SnGe7C4 (Cm) was studied in DFT (LDA), where its average volume per atom equals 15.3 Å^3/atom.
Hf3Zr3N4O6 (Cm) was studied in DFT-r2SCAN, where its average volume per atom equals 14.0 Å^3/atom.